DFT results

At the RPBE//r²SCAN+rVV10 level, the reaction 1/2 F2(g) → F(surface) on Si(100) slab with F surface coverage of 13.5 atoms per square nanometre, built from the bare p(2×2) surface with buckled dimers (1.18 nm² slab cell) (remark: r2SCAN+rVV10 missed its lab check on metals; a rebuilt layer, which a real surface needn't reach) shows a cumulative average reaction energy up to this coverage, starting from zero of -4.05 eV and a mean reaction energy between 10.2 nm⁻² and this coverage of -3.80 eV. At the rev-vdW-DF2//r²SCAN+rVV10 level, the reaction O(surface) + F2(g) → 2 F(surface) + 1/2 O2(g) on anatase TiO$_{2}$(001) fluorinated with 4.7 terminal F nm⁻², with 4.7 O nm⁻² each exchanged for 2 F (1.28 nm² slab cell) (remark: not checked against measurements; a rebuilt layer, which a real surface needn't reach) shows a cumulative average reaction energy up to this coverage, starting from zero of -4.24 eV. At the RPBE//r²SCAN+rVV10 level, the reaction 1/2 Cl2(g) → Cl(surface) on tantalum (110) surface, bare before adsorption, with 1.1 × 10¹⁴ Cl atoms/cm² adsorbed (0.92 nm² slab cell) (remark: r2SCAN+rVV10 missed its lab check) shows a cumulative average reaction energy up to this coverage, starting from zero of -2.90 eV. According to RPBE//r²SCAN+rVV10, the reaction H2O(g) → O(surface) + H2(g) on (010) face of orthorhombic NiSi (Pnma, b shortest), initially bare, with oxygen adsorbed at an areal density of 7.1 atoms nm⁻² (1.13 nm² slab cell) (remark: not checked against measurements; a rebuilt layer, which a real surface needn't reach; the starting surface has a lower form) has a cumulative average reaction energy up to this coverage, starting from zero of -0.96 eV. At the HSE06//r²SCAN+rVV10 level, the reaction O(surface) + 1/2 S2(g) → S(surface) + 1/2 O2(g) on pristine bixbyite Y$_{2}$O$_{3}$(111) after O-to-S substitution at 3.1 sites per nm² (1.94 nm² slab cell) (remark: not checked against measurements) shows a cumulative average reaction energy up to this coverage, starting from zero of 1.52 eV. At the HSE06//r²SCAN+rVV10 level, the reaction 1/2 Cl2(g) → Cl(surface) on initially bare In0.5Ga0.5As(110), after adsorbing 5.5 Cl per nm² (1.46 nm² cell) (remark: r2SCAN+rVV10 missed its lab check on metals; a rebuilt layer, which a real surface needn't reach; the alloy is an ordered stand-in) shows a cumulative average reaction energy up to this coverage, starting from zero of -1.72 eV and a mean reaction energy between 4.1 nm⁻² and this coverage of -1.87 eV. According to HSE06//r²SCAN+rVV10, the reaction 1/2 O2(g) → O(surface) on Ge(110)–H (one H per surface Ge) after uptake of 1.5 O per nm² (1.36 nm² slab cell) (remark: r2SCAN+rVV10 missed its lab check on metals) has a cumulative average reaction energy up to this coverage, starting from zero of -2.55 eV and a mean reaction energy between 0.7 nm⁻² and this coverage of -2.64 eV. At the RPBE//r²SCAN+rVV10 level, the reaction O(surface) + Cl2(g) → 2 Cl(surface) + 1/2 O2(g) on initially bare, fully dehydroxylated (siloxane-bridged) α-quartz SiO$_{2}$(0001) after loss of 2.8 O/nm² and uptake of 2 Cl per O lost (1.44 nm² slab cell) (remark: not checked against measurements; a rebuilt layer, which a real surface needn't reach) shows a cumulative average reaction energy up to this coverage, starting from zero of 0.22 eV. According to r²SCAN+rVV10, the reaction 1/2 N2(g) → N(surface) on ruthenium (10-10) surface, bare before adsorption, with 8.7 × 10¹⁴ N atoms/cm² adsorbed (0.92 nm² slab cell) (remark: this method missed its lab check; r2SCAN+rVV10's magnetism here may be an artefact) has a cumulative average reaction energy up to this coverage, starting from zero of -0.69 eV and a mean reaction energy between 6.5 nm⁻² and this coverage of -0.59 eV. According to rev-vdW-DF2//r²SCAN+rVV10, the reaction 1/2 S2(g) → S(surface) on initially adsorbate-free CoSi$_{2}$(111) with an outermost Si-Co-Si trilayer, bearing 16.4 adsorbed S atoms per nm² (1.10 nm² slab cell) (remark: not checked against measurements; a rebuilt layer, which a real surface needn't reach) has a cumulative average reaction energy up to this coverage, starting from zero of -1.60 eV and a mean reaction energy between 12.8 nm⁻² and this coverage of -1.38 eV. According to r²SCAN+rVV10, the reaction 1/2 I2(g) → I(surface) on initially bare Nb(110), after adsorbing 6.5 I per nm² (0.92 nm² cell) (remark: this method missed its lab check) has a cumulative average reaction energy up to this coverage, starting from zero of -2.94 eV and a mean reaction energy between 4.3 nm⁻² and this coverage of -2.41 eV. At the HSE06//r²SCAN+rVV10 level, the reaction HF(g) → HF(surface, split or whole) on GaN(10-10) with a 1:1 F:Ga and 1:1 H:N top-layer termination, after HF adsorption of 2.0 nm⁻² (0.99 nm² slab cell) (remark: not checked against measurements) shows a cumulative average reaction energy up to this coverage, starting from zero of -0.42 eV and a mean reaction energy between 1.0 nm⁻² and this coverage of -0.42 eV. According to r²SCAN+rVV10, the reaction O(surface) + H2S(g) → S(surface) + H2O(g) on initially bare α-MoO3(010), after replacing 7.0 O per nm² by S (1.29 nm² cell) (remark: not checked against measurements; the slab may be too thin) has a cumulative average reaction energy up to this coverage, starting from zero of -0.12 eV and a mean reaction energy between 5.4 nm⁻² and this coverage of -0.12 eV. According to r²SCAN+rVV10, the reaction Br(g) → Br(surface) on initially bare GaAs(110), after adsorbing 3.0 Br per nm² (1.35 nm² cell) (remark: this method missed its lab check on metals; a rebuilt layer, which a real surface needn't reach) has a cumulative average reaction energy up to this coverage, starting from zero of -2.91 eV. According to RPBE//r²SCAN+rVV10, the reaction HI(g) → I(surface) + 1/2 H2(g) on initially bare Rh(100), after adsorbing 3.5 I per nm² (1.15 nm² cell) (remark: r2SCAN+rVV10 missed its lab check; r2SCAN+rVV10's magnetism here may be an artefact) has a cumulative average reaction energy up to this coverage, starting from zero of -1.92 eV. According to rev-vdW-DF2//r²SCAN+rVV10, the reaction 1/2 Br2(g) → Br(surface) on initially bare Ir(100), after adsorbing 0.9 Br per nm² (1.18 nm² cell) (remark: r2SCAN+rVV10 missed its lab check) has a cumulative average reaction energy up to this coverage, starting from zero of -2.03 eV. According to r²SCAN+rVV10, the reaction HF(g) → F(surface) + 1/2 H2(g) on silver (111) surface, bare before adsorption, with 27.8 × 10¹⁴ F atoms/cm² adsorbed (0.86 nm² slab cell) (remark: this method missed its lab check; a rebuilt layer, which a real surface needn't reach) has a cumulative average reaction energy up to this coverage, starting from zero of 0.28 eV. At the (RPA+rSE)@PBEsol//r²SCAN+rVV10 level, the reaction O(surface) + 2 HF(g) → 2 F(surface) + H2O(g) on originally bare rutile-type SnO$_{2}$(110) slab with 4.7 O nm⁻² removed and 2 F added in place of each (1.29 nm² slab cell) (remark: not checked against measurements; sensitive to the slab's thickness) shows a cumulative average reaction energy up to this coverage, starting from zero of -1.65 eV. At the HSE06//r²SCAN+rVV10 level, the reaction N(surface) + 3 HF(g) → 3 F(surface) + NH3(g) on Si$_{3}$N$_{4}$(0001) (β phase, starting termination 6.0 F/nm² and 6.0 NH/nm², then N → 3 F at 1.3 sites/nm²) (1.50 nm² slab cell) (remark: not checked against measurements; a rebuilt layer, which a real surface needn't reach) shows a cumulative average reaction energy up to this coverage, starting from zero of -2.26 eV and a mean reaction energy between 0.7 nm⁻² and this coverage of -2.27 eV. At the rev-vdW-DF2//r²SCAN+rVV10 level, the reaction HF(g) → HF(surface, split or whole) on rearranged, initially bare monoclinic ZrO$_{2}$(001) surface at an adsorbed HF coverage of 8.4 nm⁻² (1.07 nm² slab cell) (remark: not checked against measurements; a rebuilt layer, which a real surface needn't reach) shows a cumulative average reaction energy up to this coverage, starting from zero of -1.67 eV and a mean reaction energy between 5.6 nm⁻² and this coverage of -1.19 eV. At the rev-vdW-DF2//r²SCAN+rVV10 level, the reaction 1/2 Br2(g) → Br(surface) on palladium (111) surface, bare before adsorption, with 5.1 × 10¹⁴ Br atoms/cm² adsorbed (0.79 nm² slab cell) (remark: r2SCAN+rVV10 missed its lab check; its electronic state is in doubt; r2SCAN+rVV10's magnetism here may be an artefact) shows a cumulative average reaction energy up to this coverage, starting from zero of -1.81 eV and a mean reaction energy between 3.8 nm⁻² and this coverage of -1.71 eV. According to rev-vdW-DF2//r²SCAN+rVV10, the reaction 1/2 Cl2(g) → Cl(surface) on gold (100) surface, bare before adsorption, with 0.7 × 10¹⁴ Cl atoms/cm² adsorbed (1.34 nm² slab cell) (remark: r2SCAN+rVV10 missed its lab check) has a cumulative average reaction energy up to this coverage, starting from zero of -1.30 eV. At the RPBE//r²SCAN+rVV10 level, the reaction H(surface) + HCl(g) → Cl(surface) + H2(g) on diamond(100)-(2×1), with one H on each dimer atom, after replacing 7.9 H per nm² by Cl (1.01 nm² slab cell) (remark: r2SCAN+rVV10 missed its lab check on metals) shows a cumulative average reaction energy up to this coverage, starting from zero of 1.16 eV and a mean reaction energy between 4.0 nm⁻² and this coverage of 1.34 eV. At the r²SCAN+rVV10 level, the reaction HI(g) → I(surface) + 1/2 H2(g) on InP(110) slab, initially bare, with I surface coverage of 4.1 atoms per square nanometre (1.47 nm² slab cell) (remark: this method missed its lab check on metals; a rebuilt layer, which a real surface needn't reach) shows a cumulative average reaction energy up to this coverage, starting from zero of -1.45 eV.